Simulation summary

At the r2SCAN+rVV10 level, CoNb2Se6 (C2/m, no. 12) shows an E_exfol of 22.1 meV/Å^2, a layer exfoliation energy (ΔE_exf) of 77 meV per atom, a monolayer density of states at the Fermi level of 0.13 per eV per atom, a monolayer WF of 5.47 eV and a net magnetisation M of the isolated layer of 0.74 μB per formula unit.